Computed values

crystal; symmetry; method; result
orthorhombic La₄Pd₃As₄; Imm2; PBE; E_f -1.27 eV per atom
cubic perovskite TlMnF₃; -; a test of r2SCAN+U's magnetic order (no splitting calculated); mean AM spin splitting at the HSE06 level 0.000 eV